Calculated properties

| formula | symmetry | system | observed | method | remark | result |
|---|---|---|---|---|---|---|
| rhombohedral praseodymium aluminate | - | - | - | HSE06 | - | maximum atom-resolved spin moment 1.917 μB |
| Cd4SSeTe2 | I-42m, no. 121 | - | - | Stillinger-Weber (force field) | - | bulk modulus B0 48 GPa |
| Ba6Se3TeS2 | C2/m | - | - | PBEsol | doubtful | effective mass of electrons 0.40 mₑ |
| Sr2Zn | I4/mcm, no. 140 | - | - | LDA | - | calculated band gap Eg 0.0 eV |
| Cd2Cl3I3 | C2, no. 5 | +3% (001) biaxial strain, out-of-plane dimension fixed | - | PBEsol | - | ⟨dNN⟩ 2.575 angstrom; shortest Cl–neighbor distance in the first coordination shell 2.493 angstrom; distance from chlorine to the furthest atom in its first coordination sphere 2.561 angstrom |
| IrNbTaV | F-43m, no. 216 | lattice fixed to that of TiTaNbIr | - | PBEsol | doubtful | mean Fermi speed 2.522 10⁵ m/s |
| AsKNaRb | F-43m, no. 216 | - | - | r2SCAN | - | formation energy -0.3 eV atom⁻¹ |
| gamma-yttrium disilicate | - | - | - | PBEsol | - | static dielectric constant κ 10 |
| CaSeTe3Zn3 | R3m, no. 160 | -1.6% biaxial strain parallel to (0001) | - | r2SCAN | - | relative change in the (0001) interplanar spacing 1.062 % |
| HfV5 | P-3m1, no. 164 | lattice fixed to that of NbV5 | - | PBEsol | - | density of states within about 0.2 eV of the Fermi energy 1.551 states/eV per atom; isotropically averaged Drude plasma energy 4.954 eV; intraband plasma frequency ωp (E ∥ ab) 4.695 eV; Drude plasma frequency for light polarized along c 5.436 eV; directionally averaged resistivity–mean free path product 6.570 10⁻¹⁶ Ω m²; product of resistivity and electron mean free path in the ab plane 6.897 10⁻¹⁶ Ω m² |
| Ge4Hf4S3Se | I4mm, no. 107 | - | - | PBEsol | - | isotropic shear modulus μ (Hill approximation) 87.66 GPa; Hill-averaged Young's modulus 215.7 GPa; maximum phonon frequency at Γ (simulation cell) 295.9 1/cm; energy of mixing ΔE_mix (reference states: HfGeSe and HfGeS, both in space group P4/nmm) 10.47 meV/atom; VRH Poisson's ratio 0.230; polycrystalline P-wave velocity 5.147 km/s |
| WSi2 | Fddd | - | WSi2 (MoSi2 type (C11b), I4/mmm): density 9.75 g/cm³ (X-ray density) | r2SCAN | - | length of lattice vector a 4.553 angstrom; cell parameter along the b axis 7.874 angstrom; unit-cell edge length c 8.941 angstrom; crystal density 9.948 g cm⁻³; ⟨dNN⟩ 2.588 angstrom; W–neighbour distance averaged over the 10 closest atoms 2.615 angstrom |